Computed values

Q: What does B2GP-PLYP-D3(BJ)//ωB97X-D3(BJ) give for the gas-phase dissociative ionization e⁻ + ZrCp(OH)3 → ZrCp(OH)2⁺ + OH + 2 e⁻ (remark: not checked against measurements)?
A: The thermochemical reaction threshold ΔE(0 K) is 10.97 eV.

Q: What does B2GP-PLYP-D3(BJ)//ωB97X-D3(BJ) give for the gas-phase dissociative ionization e⁻ + Ge(OEt)3 → Ge(OEt)2⁺ (rearranged) + OEt + 2 e⁻ (remark: not checked against measurements; a structure keeps a stray imaginary mode)?
A: The thermochemical reaction threshold ΔE(0 K) is 10.12 eV.

Task: estimate the B2GP-PLYP-D3(BJ)//ωB97X-D3(BJ) result for the gas-phase dissociative electron attachment e⁻ + Nb(NtBu)H2 → NbH2 + NtBu⁻ (remark: not checked against measurements).
Answer: thermochemical reaction threshold ΔE(0 K) 5.80 eV

Q: What does ωB97M-V//ωB97X-D3(BJ) give for the gas-phase reaction e + (CuF)2 → CuF + CuF⁻ (dissociative attachment) (remark: not checked against measurements)?
A: The thermochemical reaction threshold ΔE(0 K) is 0.58 eV.

Task: estimate the CCSD(T)//ωB97X-D3(BJ) result for the gas-phase dissociative ionization e⁻ + CHF2OCH3 → CHF2O + CH3⁺ + 2 e⁻ (parent molecule: difluoromethyl methyl ether).
Answer: thermochemical reaction threshold ΔE(0 K) 13.73 eV

Task: estimate the PBE0-D3(BJ)//ωB97X-D3(BJ) result for the gas-phase ion-pair formation e⁻ + LaCl3(OMe2) → LaCl2(OMe2)⁺ + Cl⁻ + e⁻ (remark: not checked against measurements).
Answer: thermochemical reaction threshold ΔE(0 K) 7.03 eV

Task: estimate the r2SCAN-D4//ωB97X-D3(BJ) result for the gas-phase dissociative electron attachment e⁻ + SnH2(iPr) → SnH(iPr)⁻ + H (remark: not checked against measurements).
Answer: thermochemical reaction threshold ΔE(0 K) 0.93 eV

Q: What does PBE0-D3(BJ)//ωB97X-D3(BJ) give for the dissociation of an isolated SiFClBrI molecule into SiFBrI and Cl⁻ upon capture of a free electron (remark: not checked against measurements)?
A: The thermochemical reaction threshold ΔE(0 K) is 0.97 eV.

Q: What does r2SCAN-D4//ωB97X-D3(BJ) give for the gas-phase dissociative electron attachment e⁻ + C5Me5H → C9H13 (SMILES CC1=C(C)C(C)=C(C)[CH]1) + CH3⁻ (parent molecule: pentamethylcyclopentadiene) (remark: not checked against measurements)?
A: The thermochemical reaction threshold ΔE(0 K) is 2.61 eV.

Q: What does ωB97M-V//ωB97X-D3(BJ) give for the dissociation of an isolated GeF(OH)₃ molecule into Ge(OH)₃ and F⁻ upon capture of a free electron (remark: not checked against measurements)?
A: The thermochemical reaction threshold ΔE(0 K) is 2.10 eV.

Q: What does ωB97M-V//ωB97X-D3(BJ) give for the NH₂⁻ + P(NH₂) fragmentation channel in DEA to gaseous P(NH₂)₂ (remark: not checked against measurements; a ground state's spin is unsure)?
A: The thermochemical reaction threshold ΔE(0 K) is 2.72 eV.

Task: estimate the CCSD(T)//ωB97X-D3(BJ) result for the process TeOF₂(g) + e⁻ → TeF₂(g) + O⁺(g) + 2e⁻ (remark: not checked against measurements).
Answer: thermochemical reaction threshold ΔE(0 K) 17.94 eV

Task: estimate the B2GP-PLYP-D3(BJ)//ωB97X-D3(BJ) result for the gas-phase dissociative ionization e⁻ + GeMe3(NEtMe) → GeMe3 + NEtMe⁺ (rearranged) + 2 e⁻ (remark: not checked against measurements).
Answer: thermochemical reaction threshold ΔE(0 K) 8.42 eV

Task: estimate the B2GP-PLYP-D3(BJ)//ωB97X-D3(BJ) result for the gas-phase dissociative electron attachment e⁻ + Ta(NtBu)(NMe2)3 → Ta(NMe2)3⁻ + NtBu (remark: not checked against measurements; spin-contaminated; an electronic state is unsure).
Answer: thermochemical reaction threshold ΔE(0 K) 6.85 eV

Task: estimate the B2GP-PLYP-D3(BJ)//ωB97X-D3(BJ) result for the gas-phase dissociative electron attachment e⁻ + CBr3I → CBr3⁻ + I (remark: not checked against measurements).
Answer: thermochemical reaction threshold ΔE(0 K) -0.57 eV

Q: What does ωB97M-V//ωB97X-D3(BJ) give for the gas-phase dissociative electron attachment e⁻ + BH2(NEtMe) → BH2⁻ + NEtMe (remark: not checked against measurements; a ground state's spin is unsure)?
A: The thermochemical reaction threshold ΔE(0 K) is 5.38 eV.

Q: What does ωB97M-V//ωB97X-D3(BJ) give for the process e⁻ + ZrCl₃(OAc) → ZrCl₃⁻ + OAc (DEA, gas phase) (remark: not checked against measurements; a ground state's spin is unsure)?
A: The thermochemical reaction threshold ΔE(0 K) is 3.94 eV.

Q: What does PBE0-D3(BJ)//ωB97X-D3(BJ) give for the gas-phase dissociative electron attachment e⁻ + BCpCl2 → BCl2⁻ + Cp (remark: not checked against measurements)?
A: The thermochemical reaction threshold ΔE(0 K) is 2.35 eV.

Task: estimate the r2SCAN-D4//ωB97X-D3(BJ) result for the gas-phase dissociative electron attachment e⁻ + SiClBr2I → SiClBrI⁻ + Br (remark: not checked against measurements).
Answer: thermochemical reaction threshold ΔE(0 K) 0.73 eV

Q: What does ωB97M-V//ωB97X-D3(BJ) give for the gas-phase ion-pair formation e⁻ + MoCl4(NCMe)2 → MoCl3(NCMe)2⁺ + Cl⁻ + e⁻ (NCMe: acetonitrile) (remark: not checked against measurements)?
A: The thermochemical reaction threshold ΔE(0 K) is 5.31 eV.

Q: What does PBE0-D3(BJ)//ωB97X-D3(BJ) give for the gas-phase dissociative ionization e⁻ + Cu(dmap)2 → Cu(dmap)⁺ + dmap + 2 e⁻ (dmap: 1-dimethylamino-2-propoxo) (remark: not checked against measurements)?
A: The thermochemical reaction threshold ΔE(0 K) is 10.46 eV.

Q: What does B2GP-PLYP-D3(BJ)//ωB97X-D3(BJ) give for the gas-phase dissociative ionization e⁻ + BH(OiPr) → B(OiPr)⁺ + H + 2 e⁻ (remark: not checked against measurements)?
A: The thermochemical reaction threshold ΔE(0 K) is 10.79 eV.

Task: estimate the ωB97M-V//ωB97X-D3(BJ) result for the gas-phase ion-pair formation e⁻ + GeMe2(vinyl) → GeMe2⁺ + C2H3⁻ + e⁻ (remark: not checked against measurements).
Answer: thermochemical reaction threshold ΔE(0 K) 9.53 eV

Q: What does r2SCAN-D4//ωB97X-D3(BJ) give for the gas-phase dissociative electron attachment e⁻ + P(OEt)3 → P(OEt)2⁻ + OEt (remark: not checked against measurements; a structure keeps a stray imaginary mode)?
A: The thermochemical reaction threshold ΔE(0 K) is 3.16 eV.

Q: What does r2SCAN-D4//ωB97X-D3(BJ) give for the gas-phase dissociative ionization e⁻ + 1,3,5-C6H3F3 → C6H3F2 (SMILES Fc1c[c]cc(F)c1) + F⁺ + 2 e⁻ (parent molecule: 1,3,5-trifluorobenzene)?
A: The thermochemical reaction threshold ΔE(0 K) is 22.80 eV.

Task: estimate the ωB97M-V//ωB97X-D3(BJ) result for the gas-phase dissociative electron attachment e⁻ + SiEt2Cl2 → SiEtCl2⁻ + C2H5 (remark: not checked against measurements).
Answer: thermochemical reaction threshold ΔE(0 K) 1.58 eV

Q: What does PBE0-D3(BJ)//ωB97X-D3(BJ) give for the gas-phase dissociative electron attachment e⁻ + Ru(PF3)4 → Ru(PF3)3⁻ + PF3 (remark: not checked against measurements)?
A: The thermochemical reaction threshold ΔE(0 K) is -0.62 eV.

Task: estimate the B2GP-PLYP-D3(BJ)//ωB97X-D3(BJ) result for dissociative ionization of gaseous HNCO by electron impact to give CO + NH⁺ + 2 e⁻ (parent molecule: isocyanic acid) (remark: this method's mean absolute error is over its lab check's limit; a ground state's spin is unsure).
Answer: thermochemical reaction threshold ΔE(0 K) 17.32 eV

Task: estimate the r2SCAN-D4//ωB97X-D3(BJ) result for the process e⁻ + PH(CF₃) → PH⁻ + CF₃ (DEA, gas phase) (remark: not checked against measurements).
Answer: thermochemical reaction threshold ΔE(0 K) 1.72 eV

Q: What does PBE0-D3(BJ)//ωB97X-D3(BJ) give for the gas-phase dissociative electron attachment e⁻ + PGMEA → CH3OCH2C(CH3)OC(O)CH3⁻ (as loosely held pieces) + H (parent molecule: 1-methoxy-2-propyl acetate) (remark: not checked against measurements)?
A: The thermochemical reaction threshold ΔE(0 K) is 2.84 eV.

Task: estimate the ωB97M-V//ωB97X-D3(BJ) result for the gas-phase ion-pair formation e⁻ + YOBr → YBr⁺ + O⁻ + e⁻ (remark: not checked against measurements).
Answer: thermochemical reaction threshold ΔE(0 K) 11.68 eV

Q: What does r2SCAN-D4//ωB97X-D3(BJ) give for the gas-phase dissociative electron attachment e⁻ + PH2(OiPr) → PH(OiPr)⁻ + H (remark: not checked against measurements)?
A: The thermochemical reaction threshold ΔE(0 K) is 2.39 eV.